First-principles data

At the HSE06 on r²SCAN geometries level, an O atom (bonded to 1 In and 3 Zn; 2.77 Å from the defect) at an O vacancy holding two H (charge 0; as one H on metal and a hydroxyl; the missing O was bonded to 3 In; nearest metals In at 2.0 Å, In at 2.1 Å, In at 2.3 Å, Zn at 3.0 Å and Zn at 3.2 Å) in amorphous InGaZnO4 (remark: such values missed their lab check; a learned potential made the glass; it may ionize in a larger cell; includes a lasting rearrangement of the glass) shows a ¹⁷O quadrupole coupling constant (C_Q) of -1.47 MHz.